Simulation summary

Task: estimate the r²SCAN+rVV10 result for P4_2/mnm CrO2(110) deposited on P4_2/mnm TiO2(110), coincidence cell 2.
Answer: minimum atom–atom distance between film and substrate 1.91 Å and interface dipole potential step ΔV -0.726 eV

Task: estimate the r²SCAN+rVV10 result for P-6m2 ZrTe(10-11) deposited on P6_3mc AlN(10-10).
Answer: minimum atom–atom distance between film and substrate 2.21 Å and interface dipole potential step ΔV 0.227 eV

Q: What does r²SCAN+rVV10 give for Fd-3m ZrW2(100) deposited on P6_3mc GaN(11-20)?
A: The minimum atom–atom distance between film and substrate is 2.02 Å and the interface dipole potential step ΔV is -0.00466 eV.

Task: estimate the r²SCAN+rVV10 result for Im-3m Na(111) deposited on P6_3mc AlN(0001)A, coincidence cell 3.
Answer: minimum atom–atom distance between film and substrate 2.29 Å

Q: What does r²SCAN+rVV10 give for P4_2/mnm RuO2(100) deposited on F-43m ZnS(110)?
A: The minimum atom–atom distance between film and substrate is 1.97 Å and the interface dipole potential step ΔV is 0.183 eV.

Task: estimate the r²SCAN+rVV10 result for Pm-3m NiAl(111) deposited on P-31m SrSb2O6(10-11).
Answer: minimum atom–atom distance between film and substrate 1.72 Å and interface dipole potential step ΔV -0.715 eV

Q: What does r²SCAN+rVV10 give for Pnnm NiSb2(110) deposited on F-43m BAs(110)?
A: The minimum atom–atom distance between film and substrate is 2.12 Å and the interface dipole potential step ΔV is -0.378 eV.

Task: estimate the r²SCAN+rVV10 result for Fm-3m Pd(100) deposited on P6_3mc BeO(10-10), coincidence cell 4.
Answer: minimum atom–atom distance between film and substrate 2.18 Å and interface dipole potential step ΔV 0.694 eV

Q: What does r²SCAN+rVV10 give for P6_3/mmc Ti(10-11) deposited on Pnma Sb2Se3(100)?
A: The minimum atom–atom distance between film and substrate is 2.45 Å and the interface dipole potential step ΔV is -0.391 eV.

Q: What does r²SCAN+rVV10 give for Fm-3m TaC(100) deposited on P6_3/mmc AuSn(10-11)?
A: The minimum atom–atom distance between film and substrate is 2.17 Å.

Q: What does r²SCAN+rVV10 give for P6/mmm LaGa2(0001) deposited on Fm-3m BaF2(111)?
A: The minimum atom–atom distance between film and substrate is 2.48 Å and the interface dipole potential step ΔV is 2.25 eV.

Q: What does r²SCAN+rVV10 give for I-4 Zr3Te(100) on Fm-3m NaCl(100), fit 2?
A: The minimum atom–atom distance between film and substrate is 2.66 Å and the interface dipole potential step ΔV is 1.16 eV.

Q: What does r²SCAN+rVV10 give for Fm-3m PtIn2(111) deposited on F-43m ZnS(111)B, coincidence cell 4?
A: The minimum atom–atom distance between film and substrate is 2.68 Å and the interface dipole potential step ΔV is -0.316 eV.

Q: What does r²SCAN+rVV10 give for P6_3/mmc Ti(0001) deposited on I-42d CuAlSe2(103)?
A: The minimum atom–atom distance between film and substrate is 2.50 Å and the interface dipole potential step ΔV is 0.269 eV.

Q: What does r²SCAN+rVV10 give for Pm-3m LaPd3(110) deposited on I-42d CuInSe2(110)?
A: The minimum atom–atom distance between film and substrate is 2.46 Å and the interface dipole potential step ΔV is -0.597 eV.

Task: estimate the r²SCAN+rVV10 result for I4_1/amd TiO2(112) deposited on Cmc2_1 Bi2SiO5(100).
Answer: minimum atom–atom distance between film and substrate 2.02 Å and interface dipole potential step ΔV 0.548 eV